Crystal, Space group, Functional, Average atomic basin volume of barium from Bader analysis [Å³], Average atomic basin volume of silver from Bader analysis [Å³], Average atomic basin volume of gallium from Bader analysis [Å³], Average atomic basin volume of silicon from Bader analysis [Å³]
Ga₄AgBa₂Si₃, P-4m2, DFT-r2SCAN, 25.4, 22.6, 19.1, 23.2